- Ni4RhGa5 (space group P4/mmm): r2SCAN meta-GGA modulus of rigidity 56.2 GPa, modulus of elasticity 153 GPa, Poisson's ratio σ 0.36, density 9.30 g cm⁻³, hydrostatic bulk modulus 184 GPa, elastic anisotropy index Aᵁ 2.6